Computed values

Q: What does r²SCAN give for Sn substituting for P (site 3 of 3) in In6GaP7 in R3 (1 in 14)?
A: The a is 10.99 Å, the lattice parameter c is 10.26 Å, the average nearest-neighbor distance at the 4-coordinate dopant site is 2.705 Å and the atomic volume change ΔΩ/Ω_0 is 2.529 %.